Computed values

Formula	Method	Remark	Result
NbIr3(111) [Pm-3m]/Si2N2O(100) [Cmc21] stack	r2SCAN+rVV10	-	minimum atom–atom distance between film and substrate 2.02 Å
GeTe(110) [Fm-3m]/TiO2(110) [P42/mnm] stack, fit 2	r2SCAN+rVV10	-	work per unit area to separate the interface into two free surfaces 0.384 J m-2; minimum atom–atom distance between film and substrate 1.91 Å; interface dipole -0.257 eV
P4/nmm PrOCl(001) on Fd-3m ZnRh2O4(100)	r2SCAN+rVV10 with HSE06 band edges	4f levels left out	band offset VBM(PrOCl) − VBM(ZnRh2O4) -1.12 eV; band offset CBM(PrOCl) − CBM(ZnRh2O4) 1.84 eV
BN/PtTeSe van der Waals heterostructure	HSE06 with r2SCAN's spin-orbit shift	-	calculated energy gap of PtTeSe 1.13 eV; calculated energy gap of BN 5.65 eV